Computed values

Calculations on PbSbAsO6 [P-31c] (-2.4% biaxial strain in the (0001) plane) with PBEsol yield a cell volume per atom of 13.4 A^3/atom.
Calculations on PtPdGeSi [Pmn21] with WC yield an electronic density of states near the Fermi level (within about 0.2 eV) of 0.246 states/eV per atom.
Calculations on HfSiGeO6 [P2] with MACE-MPA-0 (machine-learned potential) (remark: without LO-TO splitting) yield a top zone-centre optical mode of 997 cm⁻¹.
Calculations on CrI2 [P21] with r²SCAN+D3(BJ) yield a distance from iodine to the closest atom in its first coordination shell of 2.742 Å and a longest I–neighbour distance in the first coordination sphere of 2.751 Å.
With PET-OMat-S (machine-learned potential), we obtain for ordered Hf0.4Ti0.6N [Immm] a ΔHf of -1.78 eV/atom.
Calculations on Y6InGaN8 [C2/m] with MACE-MPA-0 (machine-learned potential) yield a cell volume per atom of 13.9 A^3/atom.
With vdW-DF-C09, we obtain for Li2O [Pn-3m] a theoretical lowest direct band-gap energy E_dir of 3.034 eV.
With SCAN, we obtain for Bi2ScAlO6 [P4/mmm] (remark: doubtful) a harmonic average of the effective mass of holes over crystal directions of 1.448 m_0.